DFT results

Calculations on AlAgMgCaS<sub>4</sub> in I-4 with HSE06 (remark: doubtful: it includes the strain energy of another functional's geometry) yield a formation energy referenced to the I-42m phases of Mg<sub>2</sub>AgAlS<sub>4</sub> and Ca<sub>2</sub>AgAlS<sub>4</sub> of -3.680 meV/atom.